free-standing (100) slab of tetragonal (P42/nmc) ZrO$_2$ with 3 cation layers, orientation given in the axes of a 3.6 × 3.6 × 5.2 Å cell, both faces clean
functional: PBEsol on r2SCAN+rVV10 geometries
remark: not checked against measurements
energy of the crystal that it was cut from relative to the bulk monoclinic (P21/c) phase: 78.7 meV per cation

free-standing (110) slab of tetragonal (P42/nmc) Hf$_{0.5}$Zr$_{0.5}$O$_2$ with 2 cation layers, indexed on a 3.6 × 3.6 × 5.2 Å cell, Hf and Zr in alternate planes, in-plane lattice relaxed, with areas as cut, bare, held to its symmetry
functional: LDA on r2SCAN+rVV10 geometries
remark: not checked against measurements
energy of the crystal that it was cut from relative to the bulk monoclinic (P21/c) phase: 84.7 meV per cation

a free-standing (011) film of 8 cation layers cut from polar orthorhombic (Pca21) HfO2, polar axis c, with 1 × (O added as a peroxide) on each face per 37 Å² cell
functional: r2SCAN on r2SCAN+rVV10 geometries
remark: not checked against measurements
energy of the crystal that it was cut from relative to the bulk monoclinic (P21/c) phase: 61.7 meV per cation